Relaxed structures from a DFT study of the reaction C8H17S* + H2 → OctSH + H* at a full inhibitor layer of 1-octanethiol (bound by OctSH → C8H17S* + ½ H2; 5.6 per nm²) on bare TiN(100)

They can include metastable forms and reference structures, such as a clean host or a free molecule. Learned potentials proposed many of the starting structures, and made any amorphous part.

A slab (C80H172N80S10Ti80), relaxed in r2SCAN+rVV10 with the first 80 atoms held:
422
Lattice="13.3585 0 0 0 13.3585 0 0 0 35" pbc="T T F"
N 0 0 6
N 6.679 0 6
Ti 4.676 0.668 6
Ti 11.355 0.668 6
N 2.672 1.336 6
N 9.351 1.336 6
Ti 0.668 2.004 6
Ti 7.347 2.004 6
N 5.343 2.672 6
N 12.023 2.672 6
Ti 3.34 3.34 6
Ti 10.019 3.34 6
N 1.336 4.008 6
N 8.015 4.008 6
Ti 6.011 4.676 6
Ti 12.691 4.676 6
N 4.008 5.343 6
N 10.687 5.343 6
Ti 2.004 6.011 6
Ti 8.683 6.011 6
N 0 6.679 6
N 6.679 6.679 6
Ti 4.676 7.347 6
Ti 11.355 7.347 6
N 2.672 8.015 6
N 9.351 8.015 6
Ti 0.668 8.683 6
Ti 7.347 8.683 6
N 5.343 9.351 6
N 12.023 9.351 6
Ti 3.34 10.019 6
Ti 10.019 10.019 6
N 1.336 10.687 6
N 8.015 10.687 6
Ti 6.011 11.355 6
Ti 12.691 11.355 6
N 4.008 12.023 6
N 10.687 12.023 6
Ti 2.004 12.691 6
Ti 8.683 12.691 6
Ti 0 0 8.112
Ti 6.679 0 8.112
N 4.676 0.668 8.112
N 11.355 0.668 8.112
Ti 2.672 1.336 8.112
Ti 9.351 1.336 8.112
N 0.668 2.004 8.112
N 7.347 2.004 8.112
Ti 5.343 2.672 8.112
Ti 12.023 2.672 8.112
N 3.34 3.34 8.112
N 10.019 3.34 8.112
Ti 1.336 4.008 8.112
Ti 8.015 4.008 8.112
N 6.011 4.676 8.112
N 12.691 4.676 8.112
Ti 4.008 5.343 8.112
Ti 10.687 5.343 8.112
N 2.004 6.011 8.112
N 8.683 6.011 8.112
Ti 0 6.679 8.112
Ti 6.679 6.679 8.112
N 4.676 7.347 8.112
N 11.355 7.347 8.112
Ti 2.672 8.015 8.112
Ti 9.351 8.015 8.112
N 0.668 8.683 8.112
N 7.347 8.683 8.112
Ti 5.343 9.351 8.112
Ti 12.023 9.351 8.112
N 3.34 10.019 8.112
N 10.019 10.019 8.112
Ti 1.336 10.687 8.112
Ti 8.015 10.687 8.112
N 6.011 11.355 8.112
N 12.691 11.355 8.112
Ti 4.008 12.023 8.112
Ti 10.687 12.023 8.112
N 2.004 12.691 8.112
N 8.683 12.691 8.112
Ti 4.661 0.665 10.235
Ti 11.367 0.671 10.223
Ti 0.655 1.998 10.236
Ti 7.355 2.008 10.219
Ti 3.35 3.347 10.222
Ti 10.004 3.33 10.234
Ti 5.998 4.669 10.232
Ti 12.703 4.681 10.224
Ti 1.991 6.009 10.239
Ti 8.694 6.015 10.218
Ti 4.683 7.348 10.22
Ti 11.341 7.34 10.234
Ti 0.68 8.688 10.23
Ti 7.336 8.676 10.233
Ti 3.325 10.018 10.238
Ti 10.031 10.024 10.221
Ti 12.679 11.348 10.237
Ti 6.017 11.365 10.215
Ti 2.017 12.698 10.226
Ti 8.666 12.683 10.237
N 6.671 0.009 10.275
N 2.665 1.347 10.271
N 9.353 1.324 10.265
N 5.346 2.664 10.264
N 12.016 2.679 10.268
N 1.339 4 10.268
N 8.008 4.015 10.268
N 10.69 5.331 10.264
N 4.001 5.352 10.265
N 6.682 6.67 10.264
N 13.353 6.688 10.269
N 2.676 8.008 10.278
N 9.344 8.023 10.265
N 12.027 9.341 10.266
N 5.337 9.36 10.267
N 1.33 10.697 10.274
N 8.017 10.676 10.263
N 4.009 12.019 10.265
N 10.68 12.031 10.268
N 0.004 13.349 10.267
N 7.405 2.027 12.245
N 8.74 6.036 12.248
N 4.738 7.376 12.246
N 6.062 11.369 12.238
N 4.617 0.645 12.301
N 11.413 0.695 12.258
N 0.602 1.97 12.297
N 9.947 3.3 12.288
N 3.399 3.37 12.256
N 5.949 4.642 12.294
N 12.749 4.704 12.259
N 1.938 5.98 12.302
N 11.279 7.305 12.277
N 7.282 8.646 12.289
N 0.725 8.712 12.271
Ti 5.329 9.383 12.329
N 3.296 9.998 12.316
N 10.076 10.045 12.255
N 12.622 11.317 12.291
N 2.064 12.724 12.265
N 8.61 12.65 12.292
Ti 6.66 0.025 12.379
Ti 9.36 1.311 12.371
Ti 2.662 1.367 12.375
Ti 5.359 2.659 12.382
Ti 12.013 2.691 12.372
Ti 1.346 3.992 12.378
Ti 8.003 4.032 12.372
Ti 10.699 5.317 12.368
Ti 4.001 5.362 12.37
Ti 6.693 6.66 12.374
Ti 13.348 6.705 12.374
Ti 2.693 7.992 12.396
Ti 9.335 8.036 12.368
Ti 12.03 9.329 12.373
Ti 1.334 10.715 12.371
Ti 8.028 10.663 12.372
Ti 4.021 12.022 12.4
Ti 10.674 12.045 12.371
Ti 0.01 13.338 12.379
S 10.224 0.138 14.503
S 6.27 1.627 14.526
S 2.226 2.854 14.522
S 11.567 4.119 14.502
S 7.595 5.532 14.512
S 3.628 6.782 14.508
S 12.818 8.112 14.512
S 8.893 9.508 14.505
S 0.851 12.191 14.522
S 4.979 11.189 14.577
H 2.46 9.083 14.834
H 1.711 9.086 14.886
H 9.606 2.846 15.128
H 10.874 6.802 15.117
H 12.247 10.91 15.123
H 8.248 12.252 15.145
H 0.261 1.625 15.203
H 1.678 5.549 15.23
H 6.916 8.277 15.166
H 5.644 4.325 15.27
H 4.287 0.544 15.363
C 11.55 7.48 15.65
C 0.97 2.288 15.712
C 10.294 3.517 15.655
C 6.357 5.011 15.739
C 2.353 6.272 15.701
C 7.612 8.954 15.674
H 2.875 10.712 15.664
C 12.932 11.573 15.663
C 8.945 12.921 15.662
C 5.038 1.209 15.8
H 1.768 7.165 15.939
H 8.38 0.446 15.964
H 0.414 3.174 16.03
H 9.718 4.39 15.965
H 5.803 5.91 16.021
H 10.96 8.341 15.969
H 7.049 9.845 15.961
C 3.854 11.039 16
H 12.351 12.439 15.989
H 4.528 2.141 16.06
H 3.716 12.048 16.396
H 2.14 0.695 16.542
H 11.437 1.914 16.51
H 12.741 5.901 16.487
H 0.737 9.971 16.497
H 10.063 11.31 16.535
H 8.714 7.348 16.573
H 4.656 9.145 16.63
H 7.473 3.424 16.656
H 3.507 4.765 16.705
C 10.932 2.824 16.849
C 12.206 6.79 16.836
C 0.204 10.859 16.849
H 6.077 12.951 16.756
C 1.615 1.588 16.898
C 8.247 8.287 16.885
C 9.578 12.235 16.863
C 5.698 0.586 17.023
C 7.022 4.378 16.951
C 2.991 5.699 16.956
C 4.415 10.12 17.071
H 6.572 1.187 17.303
H 2.372 2.249 17.338
H 11.708 3.478 17.264
H 7.844 5.024 17.285
H 3.76 6.397 17.31
H 12.959 7.464 17.261
H 9.053 8.931 17.26
H 0.955 11.516 17.303
H 10.369 12.882 17.264
H 5.36 10.537 17.441
H 13.2 0.541 17.533
H 10.46 5.72 17.528
H 11.802 9.775 17.472
H 9.159 1.814 17.561
H 7.79 11.274 17.602
H 6.45 7.379 17.672
H 5.235 3.517 17.796
H 1.248 4.715 17.773
C 9.932 2.49 17.95
C 11.212 6.413 17.928
H 2.572 9.373 17.892
C 12.549 10.449 17.91
C 0.605 1.197 17.971
C 7.261 8.034 18.018
C 8.58 11.938 17.976
H 3.865 13.284 17.955
C 6.058 4.168 18.113
C 1.996 5.456 18.085
C 4.765 0.486 18.226
H 9.409 3.405 18.249
H 10.661 7.309 18.234
C 3.45 9.931 18.237
H 11.997 11.335 18.245
H 0.073 2.093 18.314
H 1.444 6.381 18.289
H 6.785 8.98 18.299
H 8.08 12.868 18.268
H 5.596 5.128 18.376
H 4.415 1.489 18.501
H 3.076 10.91 18.567
H 0.361 8.868 18.794
H 1.779 12.968 18.828
H 11.081 0.928 18.891
H 12.405 4.878 18.868
H 9.703 10.363 18.927
H 8.37 6.46 18.985
H 7.151 2.597 19.098
H 4.483 8.249 19.093
C 13.203 9.783 19.114
H 5.789 12.193 19.143
C 1.242 0.504 19.168
C 10.59 1.867 19.174
H 3.231 4.059 19.154
C 11.879 5.798 19.152
C 7.926 7.428 19.247
C 9.237 11.317 19.202
C 6.727 3.577 19.347
C 2.691 4.992 19.357
C 4.081 9.215 19.423
C 5.414 13.182 19.433
H 11.393 2.53 19.522
H 12.654 6.484 19.515
H 8.766 8.069 19.549
H 0.628 10.444 19.504
H 10.059 11.967 19.532
H 2.004 1.163 19.605
H 7.58 4.209 19.631
H 3.462 5.729 19.623
H 6.297 0.402 19.737
H 4.945 9.797 19.773
H 12.832 12.814 19.815
H 10.113 4.835 19.923
H 11.445 8.778 19.858
H 8.81 0.961 19.984
H 7.449 10.462 20.045
H 6.138 6.622 20.135
C 0.242 0.111 20.247
H 2.29 8.357 20.249
C 12.226 9.453 20.234
C 9.626 1.614 20.325
H 4.933 2.817 20.253
H 1.053 3.991 20.339
C 10.904 5.506 20.283
H 3.605 12.432 20.315
C 6.986 7.255 20.431
C 8.282 11.102 20.367
C 5.791 3.438 20.54
H 11.708 10.371 20.534
H 13.07 1.009 20.585
H 9.153 2.56 20.611
C 1.776 4.788 20.557
H 10.398 6.438 20.563
C 3.121 8.992 20.582
H 7.832 12.062 20.645
C 4.473 13.027 20.621
H 1.186 5.697 20.729
H 6.555 8.227 20.694
H 5.376 4.422 20.789
H 4.076 0.653 20.905
H 2.669 9.952 20.868
H 1.346 11.844 21.133
H 0.016 7.889 21.175
H 10.729 0.027 21.274
H 12.008 3.936 21.265
H 9.372 9.51 21.323
H 8.07 5.669 21.401
C 0.875 12.785 21.45
C 10.286 0.992 21.548
H 6.847 1.845 21.523
C 11.551 4.9 21.521
H 4.238 7.412 21.517
C 12.887 8.832 21.457
H 5.523 11.394 21.541
H 3.22 3.601 21.605
C 8.946 10.485 21.591
C 7.658 6.653 21.657
H 1.689 0.051 21.833
C 6.449 2.836 21.773
C 2.576 4.46 21.813
C 3.777 8.365 21.803
H 0.334 9.49 21.805
C 5.121 12.372 21.832
H 11.125 1.626 21.867
H 12.374 5.544 21.852
H 8.52 7.273 21.938
H 9.797 11.11 21.892
H 3.251 5.301 22.013
H 7.319 3.444 22.054
H 4.602 9.007 22.142
H 0.479 2.619 22.186
H 11.099 7.936 22.243
H 12.443 11.859 22.195
H 5.987 12.968 22.152
H 9.718 4.112 22.316
H 8.476 0.198 22.384
H 7.137 9.723 22.456
H 5.854 5.919 22.555
H 1.991 7.491 22.61
C 11.915 8.577 22.601
C 13.244 12.506 22.572
C 9.331 0.8 22.718
H 4.64 2.118 22.685
C 10.567 4.712 22.668
H 3.307 11.597 22.671
C 8.001 10.32 22.773
H 12.761 0.088 22.857
H 10.151 5.688 22.941
C 6.725 6.516 22.852
H 11.447 9.525 22.887
H 8.918 1.773 23.005
H 1.932 2.006 22.974
C 5.518 2.71 22.974
C 1.143 2.761 23.042
C 2.81 8.133 22.956
C 4.166 12.189 23.004
C 1.753 4.157 23.062
H 6.333 7.504 23.118
H 7.601 11.3 23.052
H 5.137 3.701 23.245
H 0.966 4.912 23.178
H 2.347 9.088 23.23
H 3.762 13.166 23.297
H 13.028 6.987 23.574
H 1.002 10.924 23.554
H 11.549 3.057 23.664
H 9.052 8.685 23.74
H 10.382 12.52 23.679
H 7.764 4.887 23.841
C 12.562 7.943 23.825
C 0.519 11.873 23.802
C 9.971 0.142 23.932
H 6.544 1.063 23.945
H 0.565 2.557 23.945
C 11.174 4.055 23.898
H 2.395 4.249 23.944
H 5.194 10.53 23.95
H 3.9 6.541 23.952
C 8.65 9.671 23.987
C 7.379 5.883 24.072
C 6.18 2.066 24.184
C 3.459 7.513 24.186
H 13.341 8.589 24.236
C 4.806 11.518 24.212
H 1.284 12.527 24.229
H 10.792 0.75 24.322
H 12.013 4.64 24.284
H 8.22 6.484 24.427
H 9.478 10.277 24.363
H 7.038 2.652 24.524
H 11.829 7.758 24.613
H 4.257 8.151 24.574
H 13.135 11.674 24.578
H 5.643 12.107 24.596
H 9.248 0.004 24.739
H 10.439 3.956 24.701
H 7.933 9.544 24.803
H 6.67 5.783 24.897
H 5.485 1.977 25.021
H 2.73 7.364 24.986
H 4.088 11.389 25.024

A slab (C80H170N80S10Ti80), relaxed in r2SCAN+rVV10 with the first 80 atoms held:
420
Lattice="13.3585 0 0 0 13.3585 0 0 0 35" pbc="T T F"
N 0 0 6
N 6.679 0 6
Ti 4.676 0.668 6
Ti 11.355 0.668 6
N 2.672 1.336 6
N 9.351 1.336 6
Ti 0.668 2.004 6
Ti 7.347 2.004 6
N 5.343 2.672 6
N 12.023 2.672 6
Ti 3.34 3.34 6
Ti 10.019 3.34 6
N 1.336 4.008 6
N 8.015 4.008 6
Ti 6.011 4.676 6
Ti 12.691 4.676 6
N 4.008 5.343 6
N 10.687 5.343 6
Ti 2.004 6.011 6
Ti 8.683 6.011 6
N 0 6.679 6
N 6.679 6.679 6
Ti 4.676 7.347 6
Ti 11.355 7.347 6
N 2.672 8.015 6
N 9.351 8.015 6
Ti 0.668 8.683 6
Ti 7.347 8.683 6
N 5.343 9.351 6
N 12.023 9.351 6
Ti 3.34 10.019 6
Ti 10.019 10.019 6
N 1.336 10.687 6
N 8.015 10.687 6
Ti 6.011 11.355 6
Ti 12.691 11.355 6
N 4.008 12.023 6
N 10.687 12.023 6
Ti 2.004 12.691 6
Ti 8.683 12.691 6
Ti 0 0 8.112
Ti 6.679 0 8.112
N 4.676 0.668 8.112
N 11.355 0.668 8.112
Ti 2.672 1.336 8.112
Ti 9.351 1.336 8.112
N 0.668 2.004 8.112
N 7.347 2.004 8.112
Ti 5.343 2.672 8.112
Ti 12.023 2.672 8.112
N 3.34 3.34 8.112
N 10.019 3.34 8.112
Ti 1.336 4.008 8.112
Ti 8.015 4.008 8.112
N 6.011 4.676 8.112
N 12.691 4.676 8.112
Ti 4.008 5.343 8.112
Ti 10.687 5.343 8.112
N 2.004 6.011 8.112
N 8.683 6.011 8.112
Ti 0 6.679 8.112
Ti 6.679 6.679 8.112
N 4.676 7.347 8.112
N 11.355 7.347 8.112
Ti 2.672 8.015 8.112
Ti 9.351 8.015 8.112
N 0.668 8.683 8.112
N 7.347 8.683 8.112
Ti 5.343 9.351 8.112
Ti 12.023 9.351 8.112
N 3.34 10.019 8.112
N 10.019 10.019 8.112
Ti 1.336 10.687 8.112
Ti 8.015 10.687 8.112
N 6.011 11.355 8.112
N 12.691 11.355 8.112
Ti 4.008 12.023 8.112
Ti 10.687 12.023 8.112
N 2.004 12.691 8.112
N 8.683 12.691 8.112
Ti 4.661 0.662 10.235
Ti 11.366 0.673 10.223
Ti 0.654 1.998 10.235
Ti 7.358 2.01 10.223
Ti 3.351 3.346 10.224
Ti 10.005 3.334 10.236
Ti 5.998 4.67 10.235
Ti 12.702 4.681 10.224
Ti 1.99 6.005 10.235
Ti 8.694 6.017 10.223
Ti 11.341 7.341 10.235
Ti 4.686 7.353 10.223
Ti 0.679 8.689 10.224
Ti 7.333 8.677 10.235
Ti 3.326 10.013 10.235
Ti 10.03 10.025 10.223
Ti 12.677 11.349 10.235
Ti 6.021 11.361 10.223
Ti 2.015 12.696 10.223
Ti 8.669 12.684 10.236
N 6.673 0.009 10.269
N 2.665 1.345 10.269
N 9.354 1.327 10.266
N 5.346 2.663 10.266
N 12.016 2.68 10.268
N 1.339 3.998 10.266
N 8.009 4.017 10.269
N 10.69 5.334 10.266
N 4.001 5.352 10.269
N 6.682 6.67 10.266
N 13.352 6.688 10.269
N 2.675 8.006 10.265
N 9.344 8.024 10.269
N 12.026 9.342 10.266
N 5.337 9.36 10.269
N 1.329 10.696 10.269
N 8.018 10.678 10.266
N 4.011 12.014 10.265
N 10.68 12.032 10.269
N 0.003 13.349 10.266
N 4.61 0.634 12.295
N 11.414 0.697 12.257
N 0.601 1.969 12.293
N 7.406 2.033 12.256
N 9.952 3.304 12.292
N 3.399 3.369 12.257
N 5.945 4.641 12.294
N 12.75 4.705 12.258
N 1.937 5.976 12.293
N 8.742 6.04 12.256
N 11.288 7.312 12.292
N 4.734 7.376 12.257
N 7.28 8.648 12.293
N 0.727 8.712 12.258
N 3.273 9.984 12.294
N 10.078 10.048 12.257
N 12.624 11.32 12.291
N 6.071 11.384 12.256
N 2.063 12.72 12.258
N 8.616 12.655 12.293
Ti 6.669 0.026 12.371
Ti 9.364 1.315 12.374
Ti 2.663 1.361 12.373
Ti 5.356 2.652 12.376
Ti 12.012 2.696 12.372
Ti 1.348 3.987 12.374
Ti 8.004 4.033 12.372
Ti 10.7 5.323 12.374
Ti 3.997 5.369 12.371
Ti 6.692 6.659 12.375
Ti 13.349 6.704 12.373
Ti 2.684 7.995 12.373
Ti 9.34 8.04 12.372
Ti 12.036 9.33 12.374
Ti 5.333 9.377 12.37
Ti 1.326 10.712 12.373
Ti 8.028 10.666 12.374
Ti 4.021 12.003 12.373
Ti 10.676 12.048 12.372
Ti 0.013 13.339 12.374
S 10.236 0.15 14.512
S 6.232 1.5 14.516
S 2.22 2.826 14.513
S 11.571 4.156 14.513
S 7.567 5.503 14.514
S 3.556 6.839 14.513
S 12.904 8.165 14.512
S 8.901 9.505 14.512
S 4.895 10.852 14.514
S 0.883 12.174 14.512
H 4.282 0.237 15.18
H 0.267 1.559 15.162
H 9.616 2.887 15.157
H 5.615 4.24 15.175
H 1.602 5.576 15.166
H 10.95 6.895 15.155
H 6.946 8.242 15.167
H 2.94 9.593 15.172
H 12.286 10.907 15.157
H 8.282 12.242 15.162
C 4.968 0.921 15.691
C 0.952 2.24 15.679
C 10.301 3.568 15.676
C 6.3 4.925 15.687
C 2.288 6.257 15.682
C 11.634 7.575 15.675
C 7.633 8.923 15.681
C 3.629 10.273 15.685
C 12.972 11.586 15.676
C 8.968 12.923 15.678
H 8.389 0.44 15.98
H 4.389 1.798 15.99
H 0.372 3.114 15.982
H 9.721 4.442 15.979
H 5.721 5.802 15.984
H 1.71 7.133 15.984
H 11.054 8.449 15.978
H 7.055 9.8 15.981
H 3.051 11.15 15.986
H 12.393 12.461 15.98
H 2.121 0.664 16.547
H 11.466 1.988 16.543
H 12.802 5.996 16.541
H 0.782 10.008 16.542
H 10.133 11.344 16.546
H 7.467 3.352 16.562
H 3.457 4.681 16.552
H 8.796 7.346 16.553
H 4.797 8.697 16.554
H 6.14 12.709 16.563
C 5.614 0.251 16.894
C 1.593 1.563 16.88
C 10.942 2.889 16.877
C 6.945 4.257 16.891
C 2.93 5.581 16.883
C 12.274 6.895 16.875
C 8.276 8.25 16.884
C 4.271 9.598 16.887
C 0.254 10.907 16.876
C 9.611 12.247 16.879
H 6.373 0.926 17.311
H 2.35 2.236 17.303
H 11.701 3.559 17.3
H 7.707 4.929 17.304
H 3.688 6.254 17.305
H 13.031 7.566 17.301
H 9.039 8.92 17.3
H 5.03 10.27 17.308
H 1.009 11.578 17.303
H 10.373 12.916 17.298
H 13.199 0.507 17.563
H 9.187 1.836 17.565
H 5.195 3.208 17.593
H 1.178 4.526 17.571
H 10.52 5.838 17.557
H 6.523 7.204 17.584
H 2.52 8.542 17.574
H 11.859 9.847 17.555
H 7.857 11.198 17.575
H 3.868 12.551 17.589
C 0.587 1.203 17.967
C 9.936 2.532 17.965
C 5.944 3.908 17.986
C 1.925 5.224 17.971
C 11.267 6.534 17.961
C 7.274 7.902 17.978
C 3.266 9.24 17.975
C 12.604 10.543 17.96
C 8.608 11.894 17.972
C 4.612 13.253 17.986
H 4.054 0.793 18.275
H 0.033 2.103 18.259
H 9.384 3.432 18.257
H 5.39 4.81 18.273
H 1.37 6.125 18.262
H 10.712 7.433 18.253
H 6.723 8.805 18.266
H 2.711 10.14 18.267
H 12.049 11.442 18.253
H 8.058 12.796 18.263
H 11.134 1.014 18.914
H 7.15 2.401 18.939
H 3.124 3.709 18.922
H 12.468 5.018 18.909
H 8.473 6.388 18.931
H 4.467 7.725 18.923
H 0.45 9.029 18.907
H 9.805 10.375 18.919
H 5.819 11.746 18.937
H 1.789 13.046 18.914
C 1.242 0.594 19.199
C 10.592 1.923 19.198
C 6.604 3.31 19.221
C 2.58 4.618 19.205
C 11.921 5.924 19.193
C 7.933 7.3 19.212
C 3.923 8.634 19.207
C 13.258 9.933 19.193
C 9.267 11.287 19.203
C 5.271 12.652 19.221
H 1.998 1.292 19.583
H 11.354 2.619 19.576
H 7.364 4.01 19.595
H 3.34 5.316 19.585
H 12.678 6.622 19.576
H 8.696 7.997 19.585
H 4.682 9.332 19.587
H 0.654 10.632 19.579
H 10.032 11.982 19.577
H 6.028 13.354 19.599
H 8.85 0.903 19.946
H 0.838 3.595 19.947
H 10.18 4.895 19.933
H 11.519 8.896 19.927
H 12.859 12.922 19.935
H 4.866 2.285 19.971
H 6.193 6.284 19.969
H 2.187 7.602 19.954
H 7.526 10.273 19.959
H 3.532 11.625 19.961
C 0.258 0.263 20.314
C 9.612 1.603 20.317
C 5.626 2.987 20.342
C 1.597 4.295 20.321
C 10.938 5.597 20.309
C 6.955 6.985 20.336
C 2.942 8.309 20.325
C 12.274 9.599 20.306
C 8.29 10.972 20.327
C 4.291 12.324 20.338
H 13.072 1.172 20.595
H 9.07 2.515 20.594
H 5.081 3.897 20.62
H 1.054 5.206 20.598
H 10.392 6.506 20.586
H 6.413 7.898 20.61
H 2.393 9.218 20.599
H 11.725 10.505 20.585
H 7.751 11.886 20.603
H 3.745 13.234 20.62
H 10.798 0.09 21.286
H 6.817 1.477 21.309
H 2.794 2.789 21.29
H 12.129 4.087 21.277
H 8.143 5.476 21.308
H 4.137 6.806 21.3
H 0.115 8.093 21.271
H 9.475 9.459 21.295
H 5.479 10.808 21.298
H 1.456 12.113 21.274
C 11.596 5.007 21.548
C 12.934 9.008 21.544
C 10.272 1.014 21.556
C 6.288 2.398 21.581
C 2.256 3.706 21.561
C 7.617 6.4 21.576
C 3.606 7.728 21.566
C 8.952 10.383 21.565
C 4.95 11.728 21.575
C 0.918 13.027 21.55
H 1.681 0.365 21.921
H 11.047 1.705 21.915
H 7.059 3.092 21.942
H 3.019 4.405 21.93
H 12.365 5.702 21.912
H 8.392 7.093 21.932
H 4.376 8.426 21.921
H 0.339 9.707 21.912
H 9.728 11.074 21.922
H 5.721 12.419 21.942
H 8.511 0.05 22.316
H 4.532 1.421 22.338
H 0.504 2.712 22.305
H 9.838 4.031 22.298
H 5.859 5.435 22.34
H 1.863 6.742 22.338
H 11.181 8.017 22.289
H 7.191 9.423 22.327
H 3.188 10.754 22.317
H 12.52 12.037 22.289
C 9.291 0.728 22.686
C 5.307 2.104 22.708
C 1.27 3.402 22.682
C 10.613 4.711 22.673
C 6.637 6.116 22.707
C 2.628 7.441 22.697
C 11.952 8.701 22.666
C 7.972 10.099 22.696
C 3.966 11.428 22.697
C 13.292 12.717 22.67
H 0.738 4.322 22.95
H 10.094 5.636 22.946
H 11.426 9.621 22.943
H 12.768 0.279 22.951
H 8.777 1.656 22.957
H 4.785 3.028 22.979
H 6.12 7.043 22.975
H 2.094 8.363 22.952
H 7.459 11.028 22.967
H 3.448 12.351 22.977
H 6.452 0.559 23.719
H 2.434 1.875 23.697
H 11.771 3.172 23.677
H 7.783 4.572 23.717
H 3.798 5.932 23.734
H 13.121 7.166 23.665
H 9.118 8.552 23.703
H 5.108 9.87 23.691
H 1.096 11.173 23.663
H 10.441 12.541 23.691
C 9.94 0.126 23.925
C 5.957 1.507 23.948
C 1.918 2.811 23.925
C 11.26 4.109 23.912
C 7.288 5.519 23.947
C 3.287 6.874 23.947
C 12.603 8.099 23.904
C 8.619 9.497 23.935
C 4.609 10.813 23.932
C 0.583 12.108 23.905
H 10.692 0.802 24.341
H 2.657 3.498 24.347
H 12.003 4.79 24.337
H 4.031 7.567 24.348
H 13.341 8.783 24.331
H 1.324 12.787 24.335
H 6.713 2.181 24.36
H 8.044 6.194 24.358
H 9.372 10.171 24.353
H 5.361 11.482 24.358
H 5.219 1.317 24.731
H 1.177 2.603 24.7
H 10.519 3.9 24.687
H 6.551 5.329 24.73
H 2.551 6.686 24.733
H 11.863 7.882 24.677
H 7.878 9.301 24.714
H 3.867 10.609 24.707
H 13.201 11.891 24.678
H 9.201 13.287 24.704
